Simulation summary

The (100) surface of SrZn2InGa (I4mm) (4.4 Å film) was studied in HSE12s (remark: doubtful: it includes the strain energy of another functional's geometry), where its surface energy per unit area equals 0.80 J/m2.

Within optB88-vdW, a PtCu$_6$(10$\bar{1}$1) slab (R$\bar{3}$m, rhombohedral) (3.5 Å film) (remark: doubtful: it includes the strain energy of another functional's geometry) is found to have a surface energy per unit area of 1.57 J/m2.

Within PET-OMat-S (machine-learned potential), a Mg$_2$Cu$_3$P(10$\bar{1}$0) slab (P6$_3$/mmc, hexagonal) (4.3 Å film) is found to have a surface energy per unit area of 1.14 J/m2.

Within DFT (r2SCAN), a LaNiCuSi$_2$(100) slab (P4/nmm, tetragonal) (4.1 Å film) is found to have a surface energy per unit area of 1.39 J/m2.

The (11-20) surface of Pb5Se2Te3 (R-3m) (6.7 Å film) was studied in hybrid DFT (HSE06), where its surface energy per unit area equals 0.43 J/m2.

a TlHF$_2$(100) slab (I4/mcm, tetragonal) (14.6 Å film) was studied in PET-MAD-S 1.6 (machine-learned potential), where its surface energy per unit area equals 0.19 J/m2.

Within HSE12, a MnCu$_4$In(10$\bar{1}$0) slab (P6$_3$mc, hexagonal) (4.2 Å film) (remark: doubtful: it includes the strain energy of another functional's geometry) is found to have a surface energy per unit area of 1.25 J/m2.

Within hybrid DFT (HSE06), a Cr$_2$B(010) slab (Fddd, orthorhombic) (7.3 Å film) (remark: doubtful: it includes the strain energy of another functional's geometry) is found to have a surface energy per unit area of 3.89 J/m2.